DFT results

[MACE-MPA-0+D3(BJ) (machine-learned potential)] NiHfGe (space group F-43m), +2% biaxial strain in the (001) plane: cell volume per atom = 16.7 A^3/atom
[DFT (PBE)] O3-type sodium chromium oxide: cell volume per atom = 10.5 A^3/atom